Computed values

TaC (Fm-3m), random substitution of tantalum by aluminum, 2.9 per 100 lattice sites, or 6% of the Ta sites / r²SCAN on PBEsol geometries / rough share of the projected density of states at the Fermi level (on Ta) 83 % / rough share of the projected density of states at the Fermi level (on C) 17 % / rough share of the projected density of states at the Fermi level (on Al) 0.0 %
regular Si-O bond near the interface of nitrided SiO2 on Si(001), 0.9 Å into the amorphous SiO2 from interface 1, total charge 0, reaction: among the atoms of Si-O + H2, a step that breaks H-H and forms Si-H and O-H / HSE (remark: one path at one site in one model; a more direct path may be much lower; not checked against measurements) / energy of the transition state relative to the neutral site alone and H2 in the gas 2.88 eV